{"formula": "V4Pd5 intermetallic", "sg": "I4/mmm", "xc": "DFT (r2SCAN)", "second-order elastic constant C11 [GPa]": 258, "second-order elastic constant C12 [GPa]": 100, "second-order elastic constant C13 [GPa]": 143, "second-order elastic constant C33 [GPa]": 201, "second-order elastic constant C44 [GPa]": 98.1, "second-order elastic constant C66 [GPa]": 62.5}
{"formula": "barium magnesium hafnium oxide BaMg2Hf2O7", "sg": "I4/mmm", "xc": "DFT (r2SCAN)", "second-order elastic constant C11 [GPa]": 350, "second-order elastic constant C12 [GPa]": 105, "second-order elastic constant C13 [GPa]": 83.1, "second-order elastic constant C33 [GPa]": 249, "second-order elastic constant C44 [GPa]": 93.0, "second-order elastic constant C66 [GPa]": 105}
{"formula": "NaCo3(HAsO4)2(AsO4)", "sg": "C2/c", "xc": "r²SCAN+U", "second-order elastic constant C11 [GPa]": 168, "second-order elastic constant C12 [GPa]": 64.8, "second-order elastic constant C13 [GPa]": 74.4, "second-order elastic constant C22 [GPa]": 170, "second-order elastic constant C23 [GPa]": 81.3, "second-order elastic constant C33 [GPa]": 180}
{"formula": "Ta2Nb5W5 intermetallic", "sg": "C2/m", "xc": "DFT (r2SCAN)", "second-order elastic constant C44 [GPa]": 46.7, "second-order elastic constant C55 [GPa]": 90.7, "second-order elastic constant C66 [GPa]": 63.6, "second-order elastic constant C15 [GPa]": -0.8, "second-order elastic constant C25 [GPa]": 2.7, "second-order elastic constant C35 [GPa]": 0.3}